DFT results

compound  space group  method  result
orthorhombic Ga2O3(103) surface  Fddd  r²SCAN  specific surface energy 0.60 J/m2
orthorhombic Y2ZrGeTe6  Fdd2  PET-MAD, harmonic, on a structure that the potential relaxed and DFT didn't  lowest zone-center optical phonon frequency (MLIP, imaginary shown as negative) 37 cm⁻¹; ML-potential frequency of the top Gamma-point phonon excluding the LO shift 188 cm⁻¹; lowest phonon frequency at cell-doubling wavevectors from a machine-learning potential (negative if imaginary) 20 cm⁻¹; frequency of the most unstable phonon mode with a machine-learned interatomic potential (negative, or 0 if all modes are stable) 0 cm⁻¹; maximum phonon frequency (machine-learning potential) 199 cm⁻¹; first moment of the normalised phonon DOS from a machine-learned potential 103 cm⁻¹
triclinic CaHg3As6O18Br2  P1  G0W0@r2SCAN, before the exciton  theoretical E_g (G0W0, no excitonic correction) 3.92 eV
La2NiSnS6  P-3m1  r2SCAN+rVV10  formation enthalpy -1.20 eV per atom
triclinic CaAlO2  P1  r²SCAN  net magnetization 0.00 μB per atom
hexagonal Fe4Pt3O12  P6_3/mmc  r2SCAN+U  bulk modulus B 183 GPa
hexagonal HfNiAs2  P6_3/mmc  r2SCAN+rVV10  mass density 9.65 g/cc; decomposition energy (negative if stable) 26 meV atom⁻¹; E_coh 5.17 eV per atom; electronic density of states at the Fermi level N(E_F) 0.32 per eV per atom
triclinic PdGeSb2S6  P-1  r2SCAN+rVV10  cell volume per atom 24.6 A^3/atom
orthorhombic Ca2SiO4  Pbam  DD-RSH-CAM  theoretical DD-RSH-CAM E_g(min. direct) − E_g(fundamental) 0.09 eV
monoclinic Pd3InAs3  P2_1  r2SCAN+rVV10  net magnetization 0.00 μB per atom
CoMn2Br6  Pnnm  HSE06  theoretical E_gap 3.17 eV
orthorhombic AlRhZrO5  Pbca  r²SCAN  cell volume per atom 10.2 A^3/atom